Computed values

compound & space group & method & isotropic shear modulus μ (Hill approximation) [GPa] & Hill-averaged Young's modulus [GPa] & c$_{11}$ [GPa] & c$_{12}$ [GPa] & c$_{13}$ [GPa] & c$_{33}$ [GPa] \\
\hline
HgZn$_{3}$Se$_{4}$ & #156 & Stillinger-Weber (force field) & 25.20 & 66.54 & 104.3 & 47.43 & 40.08 & 92.73 \\